Simulation summary

Formula & Space group & System & Method & Result \\
\hline
ScIn4S7 & C2/m & start: r²SCAN & G₀W₀@r2SCAN & excited-electron lifetime at 2 eV from one-shot GW 1.6 fs; G0W0 electron inelastic mean free path at 2 eV 0.3 nm; τ$_{h}$ at 2 eV (G₀W₀) 9.3 fs; G0W0 hole inelastic mean free path at 2 eV 1.6 nm; G0W0 electron inelastic mean free path at 5 eV 0.7 nm \\
PoTe & Fm-3m & - & G₀W₀@r2SCAN & excited-electron lifetime at 2 eV from one-shot GW 5.1 fs; G0W0 electron inelastic mean free path at 2 eV 6.2 nm; G0W0 electron inelastic mean free path at 5 eV 6.2 nm; τ$_{h}$ at 2 eV (G₀W₀) 6.1 fs; G0W0 hole inelastic mean free path at 2 eV 6.5 nm \\
PtZn$_{4}$ & Cm & - & G₀W₀@r2SCAN & excited-electron lifetime at 2 eV from one-shot GW 14.6 fs; G0W0 electron inelastic mean free path at 2 eV 8.6 nm; G0W0 electron inelastic mean free path at 5 eV 3.4 nm; τ$_{h}$ at 2 eV (G₀W₀) 13.5 fs; G0W0 hole inelastic mean free path at 2 eV 5.2 nm \\
Cu$_{5}$Zn$_{4}$Al & P4/m & - & G₀W₀@r2SCAN & excited-electron lifetime at 2 eV from one-shot GW 27.6 fs; G0W0 electron inelastic mean free path at 2 eV 26.5 nm; G0W0 electron inelastic mean free path at 5 eV 4.9 nm; τ$_{h}$ at 2 eV (G₀W₀) 16.7 fs; G0W0 hole inelastic mean free path at 2 eV 11.7 nm \\
Hf$_{2}$CN & P4/mmm & - & G₀W₀@r2SCAN & excited-electron lifetime at 2 eV from one-shot GW 9.5 fs; G0W0 electron inelastic mean free path at 2 eV 9.8 nm; G0W0 electron inelastic mean free path at 5 eV 1.6 nm; τ$_{h}$ at 2 eV (G₀W₀) 18.4 fs; G0W0 hole inelastic mean free path at 2 eV 12.4 nm \\
InTe$_{3}$ & Im$\bar{3}$m & - & G₀W₀@r2SCAN & excited-electron lifetime at 2 eV from one-shot GW 6.2 fs; G0W0 electron inelastic mean free path at 2 eV 6.9 nm; G0W0 electron inelastic mean free path at 5 eV 2.3 nm; τ$_{h}$ at 2 eV (G₀W₀) 7.7 fs; G0W0 hole inelastic mean free path at 2 eV 6.1 nm \\
ZrTi & P$\bar{6}$m2 & - & G₀W₀@r2SCAN & excited-electron lifetime at 2 eV from one-shot GW 2.6 fs; G0W0 electron inelastic mean free path at 2 eV 0.9 nm; G0W0 electron inelastic mean free path at 5 eV 0.4 nm; τ$_{h}$ at 2 eV (G₀W₀) 2.8 fs; G0W0 hole inelastic mean free path at 2 eV 0.9 nm \\
GaSn2Ge2 & I-4 & - & G₀W₀@r2SCAN & excited-electron lifetime at 2 eV from one-shot GW 12.6 fs; G0W0 electron inelastic mean free path at 2 eV 14.9 nm; G0W0 electron inelastic mean free path at 5 eV 2.7 nm; τ$_{h}$ at 2 eV (G₀W₀) 7.6 fs; G0W0 hole inelastic mean free path at 2 eV 7.3 nm \\
SrY$_{2}$Te$_{3}$ & P6$_{3}$/mmc & start: r²SCAN & G₀W₀@r2SCAN & excited-electron lifetime at 2 eV from one-shot GW 3.2 fs; G0W0 electron inelastic mean free path at 2 eV 0.8 nm; G0W0 electron inelastic mean free path at 5 eV 0.5 nm \\
Bi$_{5}$Te$_{4}$ & P$\bar{3}$m1 & start: r²SCAN & G₀W₀@r2SCAN & excited-electron lifetime at 2 eV from one-shot GW 6.8 fs; G0W0 electron inelastic mean free path at 2 eV 4.7 nm; τ$_{h}$ at 2 eV (G₀W₀) 13.7 fs; G0W0 hole inelastic mean free path at 2 eV 8.7 nm; G0W0 electron inelastic mean free path at 5 eV 2.3 nm \\
Ge4S5 & Immm & start: r²SCAN & G₀W₀@r2SCAN & excited-electron lifetime at 2 eV from one-shot GW 16.0 fs; G0W0 electron inelastic mean free path at 2 eV 9.0 nm; τ$_{h}$ at 2 eV (G₀W₀) 6.4 fs; G0W0 hole inelastic mean free path at 2 eV 2.8 nm; G0W0 electron inelastic mean free path at 5 eV 1.8 nm \\
Au$_{2}$HgZn$_{2}$ & I4/mmm & - & G₀W₀@r2SCAN & excited-electron lifetime at 2 eV from one-shot GW 16.4 fs; G0W0 electron inelastic mean free path at 2 eV 19.2 nm; G0W0 electron inelastic mean free path at 5 eV 4.7 nm; τ$_{h}$ at 2 eV (G₀W₀) 14.8 fs; G0W0 hole inelastic mean free path at 2 eV 15.3 nm \\
Sc$_{4}$Se$_{3}$S$_{2}$ & C2/m & start: r²SCAN & G₀W₀@r2SCAN & excited-electron lifetime at 2 eV from one-shot GW 1.8 fs; G0W0 electron inelastic mean free path at 2 eV 0.3 nm; τ$_{h}$ at 2 eV (G₀W₀) 24.4 fs; G0W0 hole inelastic mean free path at 2 eV 6.0 nm; G0W0 electron inelastic mean free path at 5 eV 0.7 nm \\
Mg$_{3}$AuGa$_{3}$ & C2/m & - & G₀W₀@r2SCAN & excited-electron lifetime at 2 eV from one-shot GW 13.3 fs; G0W0 electron inelastic mean free path at 2 eV 10.6 nm; G0W0 electron inelastic mean free path at 5 eV 2.3 nm; τ$_{h}$ at 2 eV (G₀W₀) 7.5 fs; G0W0 hole inelastic mean free path at 2 eV 5.1 nm \\
Bi2Te3-type In$_{2}$Te$_{3}$ & - & - & G₀W₀@r2SCAN & excited-electron lifetime at 2 eV from one-shot GW 6.3 fs; G0W0 electron inelastic mean free path at 2 eV 3.6 nm; G0W0 electron inelastic mean free path at 5 eV 2.3 nm; τ$_{h}$ at 2 eV (G₀W₀) 4.1 fs; G0W0 hole inelastic mean free path at 2 eV 2.9 nm \\
Li$_{2}$Ti$_{3}$Sb$_{3}$ & P6$_{3}$/mcm & start: r²SCAN & G₀W₀@r2SCAN & excited-electron lifetime at 2 eV from one-shot GW 2.9 fs; G0W0 electron inelastic mean free path at 2 eV 0.3 nm; τ$_{h}$ at 2 eV (G₀W₀) 5.1 fs; G0W0 hole inelastic mean free path at 2 eV 1.0 nm; G0W0 electron inelastic mean free path at 5 eV 0.4 nm \\
Nb$_{4}$WSi$_{3}$ & I4/mcm & - & G₀W₀@r2SCAN & excited-electron lifetime at 2 eV from one-shot GW 7.4 fs; G0W0 electron inelastic mean free path at 2 eV 2.1 nm; G0W0 electron inelastic mean free path at 5 eV 0.6 nm; τ$_{h}$ at 2 eV (G₀W₀) 7.0 fs; G0W0 hole inelastic mean free path at 2 eV 1.4 nm \\
LiSb$_{2}$ & Fm$\bar{3}$m & - & G₀W₀@r2SCAN & excited-electron lifetime at 2 eV from one-shot GW 7.2 fs; G0W0 electron inelastic mean free path at 2 eV 9.8 nm; G0W0 electron inelastic mean free path at 5 eV 2.9 nm; τ$_{h}$ at 2 eV (G₀W₀) 7.5 fs; G0W0 hole inelastic mean free path at 2 eV 10.0 nm \\
Y$_{2}$ZrB$_{6}$ & P6/mmm & - & G₀W₀@r2SCAN & excited-electron lifetime at 2 eV from one-shot GW 8.3 fs; G0W0 electron inelastic mean free path at 2 eV 6.5 nm; G0W0 electron inelastic mean free path at 5 eV 1.7 nm; τ$_{h}$ at 2 eV (G₀W₀) 6.6 fs; G0W0 hole inelastic mean free path at 2 eV 2.5 nm \\
CdIn & P4/mmm & - & G₀W₀@r2SCAN & excited-electron lifetime at 2 eV from one-shot GW 13.7 fs; G0W0 electron inelastic mean free path at 2 eV 22.8 nm; G0W0 electron inelastic mean free path at 5 eV 4.5 nm; τ$_{h}$ at 2 eV (G₀W₀) 10.8 fs; G0W0 hole inelastic mean free path at 2 eV 15.0 nm \\
AlB$_{2}$ & I4$_{1}$/amd & - & G₀W₀@r2SCAN & excited-electron lifetime at 2 eV from one-shot GW 13.9 fs; G0W0 electron inelastic mean free path at 2 eV 14.2 nm; G0W0 electron inelastic mean free path at 5 eV 3.4 nm; τ$_{h}$ at 2 eV (G₀W₀) 10.1 fs; G0W0 hole inelastic mean free path at 2 eV 9.9 nm \\
MgGa$_{4}$Al$_{3}$ & P4/mmm & - & G₀W₀@r2SCAN & excited-electron lifetime at 2 eV from one-shot GW 15.6 fs; G0W0 electron inelastic mean free path at 2 eV 24.4 nm; G0W0 electron inelastic mean free path at 5 eV 3.9 nm; τ$_{h}$ at 2 eV (G₀W₀) 11.6 fs; G0W0 hole inelastic mean free path at 2 eV 16.2 nm \\
MgAg2Sb & I4/mmm & - & G₀W₀@r2SCAN & excited-electron lifetime at 2 eV from one-shot GW 11.9 fs; G0W0 electron inelastic mean free path at 2 eV 14.4 nm; G0W0 electron inelastic mean free path at 5 eV 2.9 nm; τ$_{h}$ at 2 eV (G₀W₀) 9.6 fs; G0W0 hole inelastic mean free path at 2 eV 6.5 nm \\
Y$_{4}$ON$_{3}$ & Pm$\bar{3}$m & start: r²SCAN & G₀W₀@r2SCAN & excited-electron lifetime at 2 eV from one-shot GW 5.0 fs; G0W0 electron inelastic mean free path at 2 eV 4.0 nm; τ$_{h}$ at 2 eV (G₀W₀) 30.7 fs; G0W0 hole inelastic mean free path at 2 eV 10.6 nm; G0W0 electron inelastic mean free path at 5 eV 0.9 nm \\
ScTiH$_{4}$ & R$\bar{3}$m & start: r²SCAN & G₀W₀@r2SCAN & excited-electron lifetime at 2 eV from one-shot GW 2.8 fs; G0W0 electron inelastic mean free path at 2 eV 0.8 nm; τ$_{h}$ at 2 eV (G₀W₀) 2.6 fs; G0W0 hole inelastic mean free path at 2 eV 1.2 nm; G0W0 electron inelastic mean free path at 5 eV 0.2 nm \\
V$_{2}$GeC & P6$_{3}$/mmc & - & G₀W₀@r2SCAN & excited-electron lifetime at 2 eV from one-shot GW 3.0 fs; G0W0 electron inelastic mean free path at 2 eV 0.8 nm; G0W0 electron inelastic mean free path at 5 eV 0.5 nm; τ$_{h}$ at 2 eV (G₀W₀) 5.0 fs; G0W0 hole inelastic mean free path at 2 eV 2.2 nm \\
Os$_{4}$AlSi$_{3}$ & Im$\bar{3}$m & start: r²SCAN & G₀W₀@r2SCAN & excited-electron lifetime at 2 eV from one-shot GW 13.2 fs; G0W0 electron inelastic mean free path at 2 eV 5.0 nm; τ$_{h}$ at 2 eV (G₀W₀) 8.8 fs; G0W0 hole inelastic mean free path at 2 eV 4.0 nm; G0W0 electron inelastic mean free path at 5 eV 3.3 nm \\
TiTaMo & C2/m & - & G₀W₀@r2SCAN & excited-electron lifetime at 2 eV from one-shot GW 6.3 fs; G0W0 electron inelastic mean free path at 2 eV 2.7 nm; G0W0 electron inelastic mean free path at 5 eV 0.6 nm; τ$_{h}$ at 2 eV (G₀W₀) 4.0 fs; G0W0 hole inelastic mean free path at 2 eV 0.9 nm \\
Lu$_{3}$Se$_{4}$ & I4/mmm & start: r²SCAN & G₀W₀@r2SCAN & excited-electron lifetime at 2 eV from one-shot GW 4.6 fs; G0W0 electron inelastic mean free path at 2 eV 2.8 nm; G0W0 electron inelastic mean free path at 5 eV 0.8 nm \\
Au$_{2}$Zn$_{3}$ & I4/mmm & start: r²SCAN & G₀W₀@r2SCAN & excited-electron lifetime at 2 eV from one-shot GW 17.3 fs; G0W0 electron inelastic mean free path at 2 eV 20.2 nm; τ$_{h}$ at 2 eV (G₀W₀) 15.6 fs; G0W0 hole inelastic mean free path at 2 eV 18.4 nm; G0W0 electron inelastic mean free path at 5 eV 5.5 nm \\
Cd$_{3}$In$_{4}$Al & I4/mmm & start: r²SCAN & G₀W₀@r2SCAN & excited-electron lifetime at 2 eV from one-shot GW 13.6 fs; G0W0 electron inelastic mean free path at 2 eV 18.3 nm; τ$_{h}$ at 2 eV (G₀W₀) 10.4 fs; G0W0 hole inelastic mean free path at 2 eV 14.5 nm; G0W0 electron inelastic mean free path at 5 eV 3.5 nm \\
In$_{3}$SbTe$_{2}$ & Immm & start: r²SCAN & G₀W₀@r2SCAN & excited-electron lifetime at 2 eV from one-shot GW 9.0 fs; G0W0 electron inelastic mean free path at 2 eV 6.4 nm; τ$_{h}$ at 2 eV (G₀W₀) 7.6 fs; G0W0 hole inelastic mean free path at 2 eV 5.1 nm; G0W0 electron inelastic mean free path at 5 eV 2.2 nm \\